Calculations on a 4-fold vacancy next to a single Y atom in polar HfO2 (Δμ(O) = −2 eV) with VASP (PBEsol, Makov-Payne) yield a depth of the first electron of 1.68 eV, an optical depth of the first electron of 2.83 eV and a correlation energy U of 0.305 eV.